Compound, System, Functional, Remark, Quadrupole coupling C_Q of ⁶⁷Zn [MHz]
amorphous-phase InGaZnO4, "Zn atom (bonded to 4 O; 3.81 Å from the defect) at an O vacancy (charge 0; the missing O was bonded to 2 In and 2 Zn; nearest metals In at 1.4 Å, Zn at 1.8 Å, In at 2.4 Å, Zn at 2.8 Å and In at 3.8 Å)", HSE06 on r²SCAN geometries, such values missed their lab check; a learned potential made the glass, 36.1